| formula | symmetry | system | theory | remark | enthalpy of formation [eV per atom] |
|---|---|---|---|---|---|
| AgPAsN | #5 | C2 ordering, 50% unlike pairs | rMS-RPBEl | doubtful: it includes the strain energy of another functional's geometry | 0.3 |
| RuAuP (ruthenium gold phosphide) | #216 | - | RPA@r²SCAN | - | 0.1 |
| HfZrTaNbSn2 | #40 | - | PBEsol | - | -0.4 |
| Be2Zn5S7 (beryllium zinc sulfide) | #160 | - | PBEsol | - | -0.9 |
| NbRu5C4 (niobium ruthenium carbide) | #123 | - | LDA | - | 0.7 |
| Sc4SiO8 | #12 | - | PBEsol | - | -3.3 |
| ScTiFe2 intermetallic | #123 | - | PBEsol | - | -0.3 |
| Zn2CrS4 | P1 | - | r²SCAN+rVV10 | not the ground state; doubtful: it includes the strain energy of another functional's geometry | -0.6 |
| CaNi4O8 (calcium nickel oxide) | #166 | - | r²SCAN | - | -1.4 |
| Pb4CdS2Se3 | #166 | - | r²SCAN+SOC | - | -0.6 |
| Pb4HgS5 | R-3m | - | PET-MAD-S 1.6 (machine-learned potential) | - | -0.6 |
| KBiSSe | #160 | R3m ordering, 50% unlike pairs | r²SCAN-L | doubtful: it includes the strain energy of another functional's geometry | -0.9 |